Computed values

Compound & System & Method & Remark & ¹¹⁵In quadrupolar coupling constant C_Q [MHz] \\
\hline
amorphous InGaZnO4 of low density (5.24 g/cm³) & In atom (bonded to 6 O at 2.08 to 2.63 Å), defect-free, quenched sample 7 & HSE06 on r2SCAN geometries & such values missed their lab check, which had only other elements; a learned potential made the glass & 214 \\